Calculated properties

Formula & Symmetry & Method & Elastic stiffness c44 [GPa] \\
\hline
tetragonal Co1 Ni1 Ru2 Si8 & P4mm & PET-OMat-S (machine-learned potential) & 68.31 \\